First-principles data

SrPbPI, sheet
functional: PW91
theoretical direct band gap: 1.215 eV

Ga₆N₅P (Cm, no. 8), (001) biaxial strain, ε = +2%
functional: GFN1-xTB (tight binding)
elastic strain energy: 5.464 meV/atom
average in-plane stress (σ_xx + σ_yy)/2 (tensile > 0): 2.940 GPa